DFT results

compound; symmetry; system; functional; remark; activation energy for migration within the (001) plane [eV]; migration barrier in all three dimensions [eV]; energy cost of the true interstitial over the most stable form, where it replaces a host atom on its site [eV]; activation energy for migration as a true interstitial, with no stop on a host atom's site [eV]
TiB₂; P6/mmm, no. 191; Agᵢ migration; r²SCAN; not checked against measurements; 1.93; 2.65; 1.49; 0.45